GGA-PBEsol predicts that RhCoMo₄ (F4̄3m) has an incompressibility of 227 GPa.
N12-SX predicts that Zn₂AgLa (Fm3̄m) (on the lattice of ZrAgZn2) has a computed energy gap of 0.00 eV.
GGA-PBEsol gives Ga₄NiCo₂Y (R3̄m) a computed energy gap of 0.00 eV.
PET-OMat-S (machine-learned potential) predicts that Ba₃As₂Sb (P6̄2m) (-3.6% biaxial strain in the (10-10) plane) has an atomic volume of 38.0 Å³ per atom.
r²SCAN predicts that Co₆FeNi (Cmmm) has a density of states within about 0.2 eV of the Fermi energy of 0.760 states/eV per atom, a spin polarization P close to the Fermi level of -68.39 %, a G_VRH of 82.13 GPa, a Young's modulus E in the Hill approximation of 217.7 GPa, a maximum atom-resolved spin moment of 2.941 μB and a Voigt-Reuss-Hill Poisson ratio ν_VRH of 0.325.
r²SCAN predicts that CdHf₃C₂ (P6₃/mmc) (+0.8% biaxial strain in the (11-20) plane) has a unit-cell edge length a of 3.306 Å, a lattice constant c of 20.43 Å, a mass per unit volume of 11.61 g/cm^3, an avg. NN distance rNN of 2.407 Å, a minimum first-shell distance around Hf of 2.226 Å and a first-shell Hf bond distance (max.) of 2.368 Å.
PBE0 gives rocksalt CaO (+1.2% uniaxial strain along [110]) a computed Eg (direct) of 6.434 eV. Measurements on unstrained CaO (NaCl structure, Fm-3m) find a smallest direct gap of 6.88 eV (2 K, at X).
r²SCAN+rVV10 predicts that AlAgNiTi (F4̄3m) has a formation enthalpy of -0.17 eV per atom.